W(110)/a-Al₂O₃/W(110), Al atom (bonded to 3 O at 1.76 to 2.05 Å and 2 W at 2.62 to 3.13 Å; 2.3 Å into the amorphous Al2O3 from the electrode's outer plane) in a stack by LAK ΔSCF on r2SCAN geometries (remark: atoms' shifts narrowly missed their lab check; one small model of the interface; the stack has a lower, rebuilt form; the shift's zero is unsure by a few tenths of an eV; the frozen core made Al's shifts 12% off in test molecules) => EB − ⟨EB⟩ for Al 2p (average taken in amorphous Al₂O₃, 3–5.5 Å from the metal) -1.63 eV